Q: What does LDA give for Be-doped wurtzite AlN with 6.25% cation substitution and compensating N vacancies on 2.08% of N sites (stress-free, single Al45Be3N47 special quasirandom structure, lowest-barrier path found without constraints for polarization reversal in 48 formula units) (remark: not checked against measurements)?
A: The transition-state energy for polarization switching, relative to the initial polar state is 81.0 meV per formula unit.